First-principles data

- Cr1 Mn2 O6 [No. 136]: r2SCAN+U largest atomic moment 2.56 μB, magnetisation 0.00 T, lead of parallel spins over the best other order -15.7 meV per magnetic atom
- ThCo2Be2 [I4/mmm]: r²SCAN largest atomic moment 0.65 μB, magnetisation 0.00 T, size of the spin polarisation at Fermi level 0.0 %, lead of parallel spins over the best other order -7 meV per magnetic atom
- O7 P2 V1 [No. 4]: r²SCAN largest atomic moment 0.81 μB, magnetisation 0.09 T, lead of parallel spins over the best other order 1 meV per magnetic atom
- Cr1 F1 S1 [No. 59]: r2SCAN+rVV10 (remark: the magnetic order is undecided) largest atomic moment 2.51 μB, magnetisation 0.00 T, lead of parallel spins over the best other order 0.0 meV per magnetic atom
- Mn4W3O13 [P-43m]: PBE largest atomic moment 3.84 μB, magnetisation 0.00 T, lead of parallel spins over the best other order -49 meV per magnetic atom
- C6 Mn2 N6 Pt3 [No. 148]: PBEsol largest atomic moment 3.79 μB, magnetisation 0.00 T, size of the spin polarisation at Fermi level 0.0 %, lead of parallel spins over the best other order -116 meV per magnetic atom
- FeCo2Pt [P4/mmm]: r²SCAN largest atomic moment 3.18 μB, magnetisation 1.70 T, size of the spin polarisation at Fermi level 62 %, lead of parallel spins over the best other order 144 meV per magnetic atom
- vacancy-ordered double perovskite cesium hexachlorotungstate(IV): r2SCAN+U largest atomic moment 1.27 μB, magnetisation 0.00 T, lead of parallel spins over the best other order -1 meV per magnetic atom